With DFT (r2SCAN), we obtain for VPd2Ni (P4/mmm, tetragonal) a mean atomic volume of 13.3 A^3/atom.
With DFT (r2SCAN), we obtain for rhombohedral perovskite BiAlO3 a polycrystalline shear modulus in the Voigt-Reuss-Hill approximation of 77.54 GPa, a VRH-averaged elastic modulus E of 196.2 GPa, a C11 of 318.0 GPa, a C12 of 115.6 GPa and a C13 of 41.93 GPa.
With rVV10, we obtain for Hf2SnS6 (P-3m1) a mean atomic volume of 23.0 A^3/atom.
Calculations on GdCuOSe (P4/nmm) (+2.25% uniaxial strain along [100], other dimensions held) with MACE-MPA-0 (machine-learned potential) yield a lowest optical-branch frequency at the BZ center (negative for an imaginary mode) of 33.49 cm^-1.
With r2SCAN+rVV10, we obtain for Y2CBr2 (R-3m, rhombohedral) (+1.2% [11-20]/[0001] shear strain) a calculated smallest direct gap of 1.185 eV.
With MS0, we obtain for Rb3K3OTe2 (Fmm2, orthorhombic) a conduction-band effective mass of 0.35 m_e.
Calculations on hcp K with DFT (PBEsol) yield a lowest optical-branch frequency at the BZ center (negative for an imaginary mode) of 30.21 cm^-1.
With AM05, we obtain for SrPb2Te3 (P-3m1, trigonal) a formation enthalpy of -0.86 eV per atom.